Simulation summary

At the DFT-HSE06 level, a neutral W-on-Mo antisite defect in a sheet of ordered W0.5Mo0.5S2 (periodic cell with 36 atoms) shows an ionization potential of 6.3 eV.

According to DFT-PBEsol, Sn at the Sb position in HgCsSb [P6_3/mmc] (25% Sn-doped) has a calculated ε(lowest unoccupied) − ε(highest occupied) of 0.000 eV.

According to DFT-PBE, the ordered Sn0.5Si0.5(100) surface [Pmma] (10.5 Å layer with hydrogen surface passivation) has a centre-to-centre vertical distance between the film's highest and lowest atoms other than hydrogen of 8.637 Å and a shortest distance between non-H atoms of 2.369 Å.

According to SevenNet-l3i5 (machine-learned potential), the ordered AlP0.75As0.25(11-20) surface [R3m] (film thickness 7.8 Å) has an E_surf of 0.8 J/m^2.